DFT results

| Compound | Space group | Method | Remark | Result |
|---|---|---|---|---|
| Ge2Sb2Te5 | Cm | HSE06 + spin-orbit coupling | - | intrinsic carrier density at room temperature 2.2e+19 per cm³; intrinsic carrier density at 600 K 4.8e+19 per cm³; intrinsic carrier density at 900 K 9.6e+19 per cm³ |
| BiInS2 | C2/c | HSE06 + spin-orbit coupling | - | intrinsic carrier density at room temperature 3e+21 per cm³; intrinsic carrier density at 600 K 3e+21 per cm³; intrinsic carrier density at 900 K 3e+21 per cm³ |
| Nb3S5 | P1 | HSE06 + spin-orbit coupling | - | intrinsic carrier density at room temperature 2.5e+19 per cm³; intrinsic carrier density at 600 K 7e+19 per cm³; intrinsic carrier density at 900 K 1.4e+20 per cm³ |
| AsS2 | P2_1 | r²SCAN + spin-orbit coupling | - | intrinsic carrier density at 900 K 1.9e+16 per cm³ |
| PtGeSe | Pca2_1 | r²SCAN + spin-orbit coupling | The undoped crystal's own electrons and holes change the coefficient by 10 μV/K or more up to 10¹⁸ per cm³ at 600 K and up to 10¹⁹ at 900 K, and the second set's often at heavier doping and lower temperature too. Those values, of which some even have their sign reversed, hang on the gap, and on giving electrons and holes the same relaxation time. r2SCAN usually makes a gap too narrow. HSE06 gives these bands a gap of 0.86 eV | intrinsic carrier density at room temperature 7.6e+13 per cm³; intrinsic carrier density at 600 K 1.2e+17 per cm³; intrinsic carrier density at 900 K 2.2e+18 per cm³ |
| HgGeSe | C2/m | r²SCAN + spin-orbit coupling | The undoped crystal's own electrons and holes change the coefficient by 10 μV/K or more up to 10²⁰ per cm³ at 300 K, up to 10²⁰ at 600 K and up to 10²⁰ at 900 K, and the second set's often at heavier doping and lower temperature too. Those values, of which some even have their sign reversed, hang on the overlap, and on giving electrons and holes the same relaxation time. r2SCAN can close a real gap. HSE06 gives these bands no gap | intrinsic carrier density at room temperature 2.6e+20 per cm³; intrinsic carrier density at 600 K 2.8e+20 per cm³; intrinsic carrier density at 900 K 3.2e+20 per cm³ |
| MgSnAsP | I2_12_12_1 | HSE06 + spin-orbit coupling | - | intrinsic carrier density at 900 K 6.5e+14 per cm³ |
| Ca5Ga2Sb6 | Pbam | HSE06 + spin-orbit coupling | - | intrinsic carrier density at room temperature 5.7e+16 per cm³; intrinsic carrier density at 600 K 3.3e+18 per cm³; intrinsic carrier density at 900 K 1.6e+19 per cm³ |
| HgInPSe | R3m | HSE06 + spin-orbit coupling | - | intrinsic carrier density at room temperature 3.5e+13 per cm³; intrinsic carrier density at 600 K 2.8e+16 per cm³; intrinsic carrier density at 900 K 3.8e+17 per cm³ |
| Ag2BeSnSe4 | I-4 | HSE06 + spin-orbit coupling | - | intrinsic carrier density at 900 K 6e+15 per cm³ |
| Sn3GeO5 | P2_1 | r²SCAN + spin-orbit coupling | - | intrinsic carrier density at 900 K 1.2e+15 per cm³ |
| HfTi2Pt4Sb4 | I-42m | r²SCAN + spin-orbit coupling | The undoped crystal's own electrons and holes change the coefficient by 10 μV/K or more up to 10¹⁹ per cm³ at 900 K, and the second set's often at heavier doping and lower temperature too. Those values hang on the gap, and on giving electrons and holes the same relaxation time. HSE06 gives these bands a gap of 1.36 eV | intrinsic carrier density at 600 K 2.7e+16 per cm³; intrinsic carrier density at 900 K 1.3e+18 per cm³ |
| MgZrPt2Sb2 | I-42d | r²SCAN + spin-orbit coupling | The undoped crystal's own electrons and holes change the coefficient by 10 μV/K or more up to 10¹⁹ per cm³ at 600 K and up to 10¹⁹ at 900 K, and the second set's often at heavier doping and lower temperature too. Those values hang on the gap, and on giving electrons and holes the same relaxation time. HSE06 gives these bands a gap of 0.46 eV | intrinsic carrier density at room temperature 2.5e+16 per cm³; intrinsic carrier density at 600 K 1e+18 per cm³; intrinsic carrier density at 900 K 6.3e+18 per cm³ |
| AgBi2InS5 | Cmc2_1 | HSE06 + spin-orbit coupling | - | intrinsic carrier density at 900 K 1.4e+16 per cm³ |
| orthorhombic BaSi2 | Pnma | r²SCAN + spin-orbit coupling | The undoped crystal's own electrons and holes change the coefficient by 10 μV/K or more up to 10¹⁸ per cm³ at 900 K, and the second set's often at heavier doping and lower temperature too. Those values hang on the gap, and on giving electrons and holes the same relaxation time. r2SCAN usually makes a gap too narrow. HSE06 gives these bands a gap of 1.28 eV | intrinsic carrier density at 600 K 6.3e+15 per cm³; intrinsic carrier density at 900 K 4.5e+17 per cm³ |
| Cu2CrS4 | I-42m | r²SCAN + spin-orbit coupling | The undoped crystal's own electrons and holes change the coefficient by 10 μV/K or more up to 10¹⁹ per cm³ at 600 K and up to 10²⁰ at 900 K, and the second set's often at heavier doping and lower temperature too. Those values hang on the gap, and on giving electrons and holes the same relaxation time. r2SCAN usually makes a gap too narrow. HSE06 gives these bands a gap of 1.15 eV | intrinsic carrier density at room temperature 4.9e+16 per cm³; intrinsic carrier density at 600 K 7e+18 per cm³; intrinsic carrier density at 900 K 5.2e+19 per cm³ |
| Cd2OS | I-42d | r²SCAN + spin-orbit coupling | The undoped crystal's own electrons and holes change the coefficient by 10 μV/K or more up to 10¹⁸ per cm³ at 600 K and up to 10¹⁹ at 900 K, and the second set's often at heavier doping and lower temperature too. Those values, of which some even have their sign reversed, hang on the gap, and on giving electrons and holes the same relaxation time. r2SCAN usually makes a gap too narrow. HSE06 gives these bands a gap of 1.33 eV | intrinsic carrier density at 600 K 4.3e+16 per cm³; intrinsic carrier density at 900 K 7.9e+17 per cm³ |
| wurtzite-stannite Ag2HgSnS4 | - | HSE06 + spin-orbit coupling | - | intrinsic carrier density at 600 K 7.9e+14 per cm³; intrinsic carrier density at 900 K 5e+16 per cm³ |
| Au3SbS3 | R3c | HSE06 + spin-orbit coupling | - | intrinsic carrier density at 900 K 1e+15 per cm³ |
| Cu2CdGeTe3Se | Cm | r²SCAN + spin-orbit coupling | The undoped crystal's own electrons and holes change the coefficient by 10 μV/K or more up to 10¹⁹ per cm³ at 300 K, up to 10²⁰ at 600 K and up to 10²⁰ at 900 K, and the second set's often at heavier doping and lower temperature too. Those values, of which some even have their sign reversed, hang on the gap, and on giving electrons and holes the same relaxation time. r2SCAN usually makes a gap too narrow. HSE06 gives these bands a gap of 0.52 eV | intrinsic carrier density at room temperature 2.4e+18 per cm³; intrinsic carrier density at 600 K 1.1e+19 per cm³; intrinsic carrier density at 900 K 2.8e+19 per cm³ |
| MgB2C2 | Cmce | HSE06 + spin-orbit coupling | - | intrinsic carrier density at 900 K 2.7e+15 per cm³ |
| Ca3VN3 | Cmcm | r²SCAN + spin-orbit coupling | The undoped crystal's own electrons and holes change the coefficient by 10 μV/K or more up to 10¹⁹ per cm³ at 900 K, and the second set's often at heavier doping and lower temperature too. Those values hang on the gap, and on giving electrons and holes the same relaxation time. r2SCAN usually makes a gap too narrow. HSE06 gives these bands a gap of 1.89 eV | intrinsic carrier density at 600 K 1.9e+16 per cm³; intrinsic carrier density at 900 K 1.1e+18 per cm³ |
| LiBaGe2 | Pnma | r²SCAN + spin-orbit coupling | The undoped crystal's own electrons and holes change the coefficient by 10 μV/K or more up to 10²¹ per cm³ at 300 K, up to 10²¹ at 600 K and up to 10²¹ at 900 K, and the second set's often at heavier doping and lower temperature too. Those values hang on the overlap, and on giving electrons and holes the same relaxation time. r2SCAN can close a real gap. HSE06 gives these bands no gap | intrinsic carrier density at room temperature 2.1e+21 per cm³; intrinsic carrier density at 600 K 2.1e+21 per cm³; intrinsic carrier density at 900 K 2.2e+21 per cm³ |
| 2H-tungsten diselenide | P6_3/mmc | HSE06 + spin-orbit coupling | - | intrinsic carrier density at 900 K 2.6e+16 per cm³ |
| NaCuO | I4/mmm | r²SCAN + spin-orbit coupling | The holes are so heavy that they may hop rather than move in bands, which the calculation assumes | intrinsic carrier density at 900 K 2e+16 per cm³ |
| indium(I) chloride (InCl) | Cmcm | r²SCAN + spin-orbit coupling | - | intrinsic carrier density at 600 K 7e+14 per cm³; intrinsic carrier density at 900 K 5.7e+16 per cm³ |
| α-gallium(II) telluride | - | r²SCAN + spin-orbit coupling | - | intrinsic carrier density at 600 K 2.5e+14 per cm³; intrinsic carrier density at 900 K 3.5e+16 per cm³ |
| InSiTe3 | C2/m | HSE06 + spin-orbit coupling | - | intrinsic carrier density at 600 K 9.5e+15 per cm³; intrinsic carrier density at 900 K 4.6e+17 per cm³ |
| AgScSnS4 | Imma | HSE06 + spin-orbit coupling | - | intrinsic carrier density at 600 K 5.6e+15 per cm³; intrinsic carrier density at 900 K 2.3e+17 per cm³ |
| antiperovskite Sr3PbO | Pm-3m | HSE06 + spin-orbit coupling | - | intrinsic carrier density at room temperature 1.4e+18 per cm³; intrinsic carrier density at 600 K 8.4e+18 per cm³; intrinsic carrier density at 900 K 2.1e+19 per cm³ |
| LiTbGe | P-62m | HSE06 | - | intrinsic carrier density at room temperature 2.5e+19 per cm³; intrinsic carrier density at 600 K 5.2e+19 per cm³; intrinsic carrier density at 900 K 9.4e+19 per cm³ |
| Cs3AuGe4 | Pmmn | r²SCAN + spin-orbit coupling | The undoped crystal's own electrons and holes change the coefficient by 10 μV/K or more up to 10¹⁸ per cm³ at 900 K, and the second set's often at heavier doping and lower temperature too. Those values hang on the gap, and on giving electrons and holes the same relaxation time. r2SCAN usually makes a gap too narrow. HSE06 gives these bands a gap of 1.24 eV | intrinsic carrier density at 600 K 1.2e+16 per cm³; intrinsic carrier density at 900 K 5.4e+17 per cm³ |